Q: What does r2SCAN molecular dynamics give for the recoil ejection of TiH from the surface of initially bare TiN(100), then modified (added H: 5.6 per nm²) (kick along the outward normal to the group TiH as a whole, which has 4 Ti-N and 1 Ti-H bonds to the surface and whose Ti lies 2.19 Å below the highest atom, 0.71 nm² cell at 0 K, one trajectory after a recoil of 8.847 eV)?
A: The force pulling the TiH back (at 8.8 fs) is 2.73 eV/Å, the force pulling the TiH back (at 18.97 fs) is 3.48 eV/Å, the force pulling the TiH back (at 29.24 fs) is 3.51 eV/Å, the force pulling the TiH back (at 42.74 fs) is 2.88 eV/Å, the force pulling the TiH back (at 59.24 fs) is 1.45 eV/Å and the force pulling the TiH back (at 78.74 fs) is 0.89 eV/Å.